HSE06 on r²SCAN geometries gives a Ga atom (bonded to 5 O at 1.83 to 2.14 Å) in amorphous mixed oxide of indium, gallium and zinc in the atomic proportions 4:1:1 (pristine, quenched model 7) (remark: such values missed their lab check; a learned potential made the glass) a quadrupole coupling C_Q of ⁷¹Ga of -15.6 MHz.
optB88-vdW//rev-vdW-DF2 gives HCOOH* + F* → HCOO* + HF* over Mo(321) at an F precoverage of 10.8 per nm² (lateral cell area: 1.11 nm²) (remark: the same calculation in rev-vdW-DF2 missed its lab check on clean surfaces' barriers) an activation barrier from the separately adsorbed reactants of 0.85 eV and a reverse activation barrier from the separately adsorbed products of 0.68 eV.
rev-vdW-DF2 predicts that Al(C2H5)2I on Al/Cu-terminated θ-CuAl2(101) (remark: this method missed its lab check on binding energies; a bond is so stretched that an adsorbate may be little more than its pieces) has a harmonic free energy of adsorption at 10 Pa (200 °C) of -0.39 eV, a harmonic free energy of adsorption at 10 Pa (300 °C) of -0.13 eV and a harmonic free energy of adsorption at 10 Pa (400 °C) of 0.12 eV.
HSE06 gives a single arsenic vacancy near the interface of fully strained In0.5Al0.5As on (001)-oriented In0.5Ga0.5As (z = 2.2 Å into In0.5Al0.5As, with z = 0 at interface 1, site surrounded by 2 Al and 2 In nearest neighbours) (remark: one site in one model; one charge is only metastable; the defect moves or rebonds away from this site; not converged with the cell's size; this method missed its lab check; includes rebonding) a mass-weighted displacement ΔQ between the charge states (-1/-3) of 18.7 amu^½ Å.
DD-PBE0 on HSE06 geometries predicts that the lithium–tin complex (Li(i)–Sn(Si)) in alpha-quartz silicon(IV) oxide (P3_221) (charge 0, spin 1/2, about C1 symmetry, nucleus: O with 1 Si at 1.60 Å, 1 Li at 1.83 Å and 1 Sn at 2.11 Å, 2.11 Å from the atom with the most spin) has an isotropic ¹⁷O hyperfine coupling a of -138 MHz, an axial ¹⁷O hyperfine coupling b (A∥ = a + 2b) of -26.7 MHz and a net spin on the atom (in its Voronoi cell) of 0.164 electrons.
r²SCAN+rVV10 gives B1-phase AlN with B occupying 8.33% and Y occupying 8.33% of cation sites (cell and ions relaxed to zero stress, single Al40B4Y4N48 SQS cell) a mean Bader charge of Al of 2.53 e, a mean Bader charge of Y of 1.99 e, a mean Bader charge of B of 2.25 e and a mean Bader charge of N of -2.46 e.
r²SCAN ΔSCF on r²SCAN+rVV10 geometries gives a surface Hf atom (bonded to 5 O and N, and to F of the adsorbate; 1.1 Å below the adsorbate-free surface's top heavy atom) beside reacted XeF2 (split into Xe (with no bond to the surface) and 2 × F (on Hf)) on aminated (001)-oriented monoclinic HfO2 with surface densities of 3.8 nm⁻² for bridging NH2 and 3.8 nm⁻² for bridging OH (at a coverage of 0.95/nm²) (remark: its lab check passed, but had no case like this; the surface is metastable, as it has a lower form; its calibration, in a metal, may not carry over; other products may be lower; less sure for a transition metal in a compound) a core-level Hf 4f7/2 binding energy (from the vacuum level of the adsorbate-free surface, calibrated to one measured line) of 20.63 eV.
RPBE + harmonic transition-state theory on rescaled r²SCAN geometries and vibrations predicts that F(i) diffusion in hexagonal TaN (tantalum(III) nitride) (P-62m) (F replacing and ejecting N, fastest direction, almost isotropic, under 1 bar of F2, assuming dilute solution and no compound) (remark: not checked against measurements; a lower path may have been missed; beyond the dilute limit, so only a formal value) has a log10 of the permeability in atoms/(m s) (100 °C) of -32.4.